Q: What does DFT-HSE06 give for Ti2N2O in C2/m, monoclinic?
A: The Ti–neighbour distance averaged over the 6 closest atoms is 2.034 Å.

Q: What does MS0 give for SrSnSe2 in P4/mmm (remark: doubtful: the cell and its end members may not have kept one structure)?
A: The mixing enthalpy with respect to Fm-3m SnSe and Fm-3m SrSe is 16.32 meV per atom.

Task: estimate the DFT-r2SCAN result for TaNi3 in Pm-3n, cubic.
Answer: ΔEf -0.3 eV per atom

Task: estimate the DFT-r2SCAN result for YRe2Ga2C in P4/mmm, tetragonal (lattice fixed to that of YMn2Ga2C).
Answer: mean nearest-neighbour distance 2.252 Å and mean distance between the rhenium site and the 2 closest atoms 2.012 Å

Task: estimate the DFT-PBEsol result for Co3Ge2 in R-3m, rhombohedral.
Answer: calculated bandgap energy 0.0 eV

Q: What does DFT-r2SCAN give for Sc2AgGa3 in P3m1, trigonal?
A: The density of states within about 0.2 eV of the Fermi energy is 0.248 states/eV per atom, the directionally averaged bare plasma frequency is 2.463 eV, the unscreened plasma energy in the basal plane is 2.791 eV, the free-carrier plasma energy in the c direction is 1.618 eV, the (ρλ)_avg over directions is 37.58 10⁻¹⁶ Ω m² and the bulk resistivity × MFP, basal plane is 29.87 10⁻¹⁶ Ω m².

Q: What does DFT-HSE06 give for Ni3Sn in I4/mmm (-3% biaxial strain in the (110) plane) (remark: without LO-TO splitting)?
A: The ω_max(Γ) is 269 cm^-1.

Task: estimate the Stillinger-Weber (force field) result for Hg6S2TeSe3 in P1, triclinic.
Answer: Hill-averaged shear modulus GH 19.41 GPa, Young's modulus E in the Hill approximation 52.07 GPa, highest zone-center phonon frequency of the computed cell 335.0 cm^-1, mixing enthalpy with respect to Cc Hg3SSe2 and Cc Hg3STe2 3.393 meV per atom, Poisson's ratio from the Hill-averaged bulk and shear moduli 0.342 and polycrystalline longitudinal elastic wave velocity vl 3.158 km s⁻¹

Q: What does GFN1-xTB (tight binding) give for Ge5Si3 in Cm (-2% biaxial strain in the (010) plane) (remark: without LO-TO splitting)?
A: The ω_max(Γ) is 349 cm^-1.

Q: What does DFT-PBEsol give for delafossite PdCoO2 in R-3m, rhombohedral (+0.8% (10-10) biaxial strain)?
A: The density of states within about 0.2 eV of the Fermi energy is 0.177 states/eV per atom, the mean Fermi speed is 4.891 10⁵ m/s, the ΔE vs. the undeformed cell is 1.846 meV per atom and the mean in-plane normal stress in the tension-positive convention is 3.684 GPa.

Task: estimate the MS1 result for ordered ZnGeP1.5Sb0.5 in C2, monoclinic.
Answer: calculated Eg^dir 1.065 eV

Task: estimate the DFT-PBEsol result for Cs2MgCl4 in I4/mmm, tetragonal.
Answer: ΔEf -2.0 eV per atom